Crystal  System  Functional  Remark  Stable charge state q for E_F anywhere in the In0.5Ga0.5As band gap [e]
O on As's site with added H near the interface of Al2O3 on As-terminated In0.5Ga0.5As(001)  d = 4.4 Å into In0.5Ga0.5As, interface 1: upper As-term. In0.5Ga0.5As(001)/Al2O3  r2SCAN  one site in one model; shallow levels aren't counted  0.00